* monoclinic Na<sub>3</sub>YBi<sub>2</sub>Se<sub>6</sub> [C2/m, #12]: r2SCAN+rVV10 mean Na Bader volume 9.6 Å3, mean Y Bader volume 15.3 Å3, mean Bi Bader volume 23.1 Å3, mean Se Bader volume 36.9 Å3
* triclinic Pd(PO<sub>4</sub>)(OH) [P-1, #2]: r2SCAN electron effective mass 2.30 m_e
* monoclinic K<sub>2</sub>TlGaBr<sub>4</sub> [P2/m, #10]: r2SCAN+rVV10 shifted to the HSE06 gap refractive index extrapolated to infinite wavelength 1.91, optical dielectric constant 3.64, RI at 589 nm 1.97, optical anisotropy Δn in the long-wavelength limit 0.001, birefringence at a wavelength of 589 nm 0.001, reciprocal dispersive power 19
* orthorhombic FePS [Pmn2<sub>1</sub>, #31]: r2SCAN C<sub>44</sub> 162 GPa, C<sub>55</sub> 163 GPa, C<sub>66</sub> 106 GPa
* Sc3Ni8Sb [R3m]: r2SCAN partial DOS of Sc 3d states at E<sub>F</sub> per eV and Sc atom 0.42, partial DOS of Ni 3d states at E<sub>F</sub> per eV and Ni atom 0.72, partial DOS of Sb 5s states at E<sub>F</sub> per eV and Sb atom 0.025, partial DOS of Sb 5p states at E<sub>F</sub> per eV and Sb atom 0.55
* cubic NaCaAlH<sub>6</sub> [F-43m, #216]: r2SCAN shifted to the HSE06 gap optical absorption edge at 10 μm⁻¹ (direct transitions only) 4.89 eV, optical absorption coefficient for vertical transitions at a wavelength of 589 nm 0.00 per μm, ideal solar cell efficiency η (thickness L = 0.5 μm, direct absorption) 0.1 %
* orthorhombic HfNiAu [Cmcm, #63]: r2SCAN Drude plasma frequency 4.31 eV, rms band velocity at the Fermi level 6.02 ×10⁵ m/s, ρ<sub>0</sub> × λ 16.5 ×10⁻¹⁶ Ω m², lowest plasma frequency ω<sub>p</sub> 3.79 eV, plasma frequency along the direction where it is highest 4.60 eV, resistivity–mean free path product along the best axis 14.3 ×10⁻¹⁶ Ω m²
* tetragonal Ti<sub>2</sub>NiRu [P4/mmm, #123]: r2SCAN interband part of Im ε(ω) at a photon energy of 0.5 eV 77, interband part of Im ε(ω) at a photon energy of 0.75 eV 53, interband part of Im ε(ω) at a photon energy of 1 eV 29, interband part of Im ε(ω) at a photon energy of 1.25 eV 25, interband part of Im ε(ω) at a photon energy of 1.5 eV 21, interband part of Im ε(ω) at a photon energy of 2 eV 18
* monoclinic Mg<sub>5</sub>AgAl [C2/c, #15]: r2SCAN CIE L* 94, redness (a*) 0.00, b* value 0.00, chroma in the CIE L*a*b* colour space 0.00
* monoclinic KLiCoCl<sub>4</sub> [P2<sub>1</sub>/m, #11]: r2SCAN+U+rVV10 atomic volume 24.2 Å3/atom
* hexagonal Mg<sub>3</sub>Rh [P6<sub>3</sub>/mmc, #194]: r2SCAN mean net atomic charge of Mg from Bader analysis 1.43 e, mean net atomic charge of Rh from Bader analysis -4.30 e
* orthorhombic AgAuZn<sub>5</sub> [Imma, #74]: r2SCAN Drude plasma frequency 6.30 eV, rms band velocity at the Fermi level 10.6 ×10⁵ m/s, ρ<sub>0</sub> × λ 13.6 ×10⁻¹⁶ Ω m², lowest plasma frequency ω<sub>p</sub> 5.58 eV, plasma frequency along the direction where it is highest 6.72 eV, resistivity–mean free path product along the best axis 12.1 ×10⁻¹⁶ Ω m²
* tetragonal La<sub>2</sub>TiIr<sub>3</sub>P<sub>4</sub> [P-4m2, #115]: r2SCAN number of 5d electrons per iridium atom in filled states 8.0, occupied Ir 5d band centre relative to E<sub>F</sub> -3.42 eV, number of 3p electrons per phosphorus atom in filled states 3.5, occupied P 3p band centre relative to E<sub>F</sub> -4.67 eV
* cubic MgRhCuAg [F-43m, #216]: r2SCAN interband part of Im ε(ω) at a photon energy of 3 eV 11, interband part of Im ε(ω) at a photon energy of 5 eV 4.2
* Ca2YZn [P4mm]: r2SCAN Y local moment 0.23 μB
* SmH2 [Fm-3m]: r2SCAN number of 5d electrons per samarium atom in filled states 2.1, occupied Sm 5d band centre relative to E<sub>F</sub> -2.96 eV, number of 1s electrons per hydrogen atom in filled states 1.2, occupied H 1s band centre relative to E<sub>F</sub> -4.67 eV